Calculated properties

crystal & case & functional & remark & result \\
\hline
Si–H bond cleavage in SiH* to form Si* and H* on Si-terminated IrSi(011) (axis convention b < a < c) & - & RPBE//rev-vdW-DF2 & not checked against measurements & reaction energy relative to isolated adsorbed species, without coadsorbate interactions -0.03 eV \\
reaction RuCp2* → Ru(Cp)* + (Cp)* on Al-terminated RuAl(100) & - & rev-vdW-DF2 & this method puts whole depositions too far uphill & reaction energy relative to isolated adsorbed species, without coadsorbate interactions -1.90 eV \\
gaseous Ir(CO)(N2)⁺ & triplet, cation of: carbonyl(dinitrogen)iridium & ωB97X-D3(BJ) & - & zero-point energy 0.451 eV; lowest harmonic vibrational wavenumber 82 1/cm; maximum harmonic vibrational wavenumber 2495 1/cm \\
porous organosilica glass (SiCOH) with Me/Si = 2/3 (simulation cell: Si$_{27}$C$_{18}$O$_{45}$H$_{54}$) & reaction Si-CH3 + H2 → Si-H + CH4 of one molecule with one Si-CH3 bond, a single typical 1.84 Å bond between the attacked Si (bound to 3 O, 1 C) and the leaving C (bound to 3 H, 1 Si, angles to the bond 111°, 111°, 112°) & r²SCAN on r²SCAN+rVV10 geometries & not checked against measurements; the glass is a bond-switching model & reactant complex energy with respect to the isolated molecule and the empty glass 0.00 eV \\